With B2GP-PLYP-D3(BJ)//ωB97X-D3(BJ), we obtain for the gas-phase dissociation Sn(NMe2)2 → Sn(NMe2) + NMe2 (remark: not checked against measurements) a bond dissociation energy at 0 K of 2.57 eV.
With r²SCAN+rVV10, we obtain for a free-standing (010) film of 6 cation layers cut from monoclinic (P21/c) Hf0.5Zr0.5O2 (Hf and Zr in alternate planes, with 1 H2O taken up on each face per 27 Å² cell) (remark: not checked against measurements; sensitive to the arrangement of H) a mean bond length in cation layer 1 (counted from the face with the higher vacuum level) of 2.117 Å, a mean bond length in cation layer 2 (counted from the face with the higher vacuum level) of 2.132 Å, a mean bond length in cation layer 3 (counted from the face with the higher vacuum level) of 2.135 Å, a mean bond length in cation layer 4 (counted from the face with the higher vacuum level) of 2.135 Å, a mean bond length in cation layer 5 (counted from the face with the higher vacuum level) of 2.132 Å and a mean bond length in cation layer 6 (counted from the face with the higher vacuum level) of 2.123 Å.
With DFT (PBEsol), we obtain for Mo at the Σ5 (310)[001] symmetric tilt grain boundary in fcc Cu (one solute atom per 0.81 nm²) (remark: only its sign in r2SCAN was checked against measurements) a Rice-Wang change in the work of separation per solute atom (negative if embrittling) (solute at its most stable site on either fracture surface) of 0.40 eV.
With CCSD(T)//ωB97X-D3(BJ), we obtain for the gas-phase dissociative ionization e⁻ + AuMe(N2) → AuMe⁺ + N2 + 2 e⁻ (remark: not checked against measurements) a thermochemical threshold energy at 0 K of 10.04 eV.
Calculations on H-saturated Si(111) (one H bonded to each top Si atom) after 1.7 H per nm² has been adsorbed (1.15 nm² cell) with r²SCAN+rVV10 (remark: a rebuilt layer, which a real surface needn't reach) yield a mean Bader charge (added H bonded to 1 Si) of -0.67 e and a mean H-Si bond length (added H bonded to 1 Si) of 1.498 Å.
Calculations on CH* → C* + H* on Ir(111) with rev-vdW-DF2 (remark: not checked against measurements) yield a reaction energy (each species adsorbed separately) of 0.47 eV.
Calculations on Ba in Cmcm (r2SCAN structure, axes a < c < b) with DFT (r2SCAN) (remark: the structure isn't fully relaxed; the lattice has imaginary phonons at 295 K in one or more functionals) yield a ballistic conductance per area (across the (001) plane) of 0.225 ×10¹⁵ S/m², a ballistic conductance per area (across the (100) plane) of 0.227 ×10¹⁵ S/m², a ballistic conductance per area (across the (010) plane) of 0.215 ×10¹⁵ S/m², a ballistic conductance per area (across the (110) plane) of 0.226 ×10¹⁵ S/m², a ballistic conductance per area (across the (101) plane) of 0.238 ×10¹⁵ S/m² and a ballistic conductance per area (across the (011) plane) of 0.234 ×10¹⁵ S/m².
Calculations on HCl on AlN(0001) where each top Al atom carries either NH2 (three in four) or NH3 (one in four) (coverage 1.00 per nm², intact) with r²SCAN+rVV10 (remark: the slab has an unscreened polarization field; at best metastable, as a reacted form is lower in r2SCAN+rVV10) yield a net Bader charge on the adsorbate of -0.01 e and a vacuum level shift on adsorption of -0.33 eV.
Calculations on As in place of one Ru atom 4.2 Å below the Ru/Si-terminated CsCl-type RuSi(110) surface with r²SCAN+rVV10 on rescaled rev-vdW-DF2 geometries (remark: the same calculation in rev-vdW-DF2 missed its lab check on pure metals) yield a substitution energy (As taken from gaseous AsH3 minus 3/2 H2, Ru returned to solid Ru) of 4.43 eV.
Calculations on an O atom (bonded to 1 In and 2 Ga; 2.54 Å from the defect) at an O vacancy (charge 0; the missing O was bonded to 2 In and 2 Ga; nearest metals In at 1.9 Å, Ga at 2.2 Å, In at 2.3 Å, Ga at 2.4 Å and In at 2.9 Å) in amorphous multicomponent oxide with In, Ga and Zn cations in a mole ratio of 3:2:1 with DFT (r2SCAN) (remark: such values missed their lab check; a learned potential made the glass) yield a quadrupole coupling C_Q of ¹⁷O of 3.79 MHz and a field-gradient asymmetry η of 0.56.
With r²SCAN on r²SCAN+rVV10 geometries, we obtain for a Mo atom (in ClMoO2; bonded to 2 O and Cl, and to 2 O of the surface) of reacted MoO2Cl2 (split into ClMoO2 (on Hf and O) and Cl (on Hf)) on clean m-HfO2(001) (coverage 0.95 per nm²) (remark: the surface is metastable, as it has a lower form; other products may be lower) a Bader charge of Mo (ground state) of 2.71 e.
With LC-ωPBE-D3(BJ)/SMD//B3LYP-D4 with no outer waters, we obtain for the aqueous conversion of [Zr(H2O)8]⁴⁺ (square antiprismatic, singlet) to [Zr(H2O)9]⁴⁺ (tricapped trigonal prismatic, singlet) (balanced by liquid water) (remark: not checked against measurements) a standard Gibbs energy change at 25 °C of 35.6 kJ/mol.